Computed values

* triclinic GaClF$_2$ in P-1, (001) slab, atoms: as cut: HSE06, as a correction to r2SCAN+rVV10 HSE06 ionisation potential (IP) 8.78 eV, depth of the HSE06 conduction band minimum below the vacuum level 4.15 eV
* Cd5OS4 in I-4m2: HSE06 V/N 23.3 Å^3/atom